Simulation summary

We ran r2SCAN molecular dynamics on the recoil ejection of SiF3 from the surface of H-terminated Si(111) (one H per surface Si) after addition of 5.2 HF per nm² (kick along the outward normal to the group SiF3 as a whole, which has 1 Si-Si bond to the surface and whose Si lies 1.13 Å below the highest atom, 1.15 nm² cell at 0 K, one trajectory after a recoil of 6.271 eV, the departing fragment being the kicked atoms with any ligands that hung on them, less any that have broken away) and found that its decelerating force on the departing fragment at 14.8 fs is 1.35 eV/Å, its decelerating force on the departing fragment at 28.3 fs is 1.84 eV/Å, its decelerating force on the departing fragment at 43.3 fs is 2.05 eV/Å, its decelerating force on the departing fragment at 61.3 fs is 2.16 eV/Å, its decelerating force on the departing fragment at 82.3 fs is 2.20 eV/Å and its decelerating force on the departing fragment at 109.3 fs is 1.62 eV/Å.
When the recoil ejection of SO from the surface of 1L MoS₂ + 8.6 O nm⁻² (single trajectory, 3.075 eV kick to the whole SO group along the outward normal (2 S-O surface bonds, S 3.25 Å below the topmost atom), 1.40 nm² cell at 0 K, fragment taken as the kicked atoms with the ligands they carried, less any lost on the way) is calculated with r2SCAN molecular dynamics (remark: may be off, as the trajectory didn't conserve energy well), the decelerating force on the departing fragment at 146.37 fs is 0.20 eV/Å, the decelerating force on the departing fragment at 179.37 fs is -0.65 eV/Å, the decelerating force on the departing fragment at 215.36 fs is -0.27 eV/Å, the decelerating force on the departing fragment at 263.36 fs is 0.08 eV/Å, the decelerating force on the departing fragment at 314.36 fs is 0.54 eV/Å and the decelerating force on the departing fragment at 377.36 fs is 0.58 eV/Å.
When the recoil ejection of AlBr2 from the surface of aluminum (111) (clean starting surface, added bromine coverage 10.9 nm⁻²) (single trajectory, 1.834 eV kick to the whole AlBr₂ group along the outward normal (2 Al-Br surface bonds, Al 2.06 Å below the topmost atom), 0.83 nm² cell at 0 K, fragment taken as the kicked atoms with the ligands they carried, less any lost on the way) is calculated with r2SCAN molecular dynamics (remark: may be off, as the trajectory didn't conserve energy well), the decelerating force on the departing fragment at 1441.51 fs is -0.34 eV/Å and the decelerating force on the departing fragment at 1558.38 fs is 0.30 eV/Å.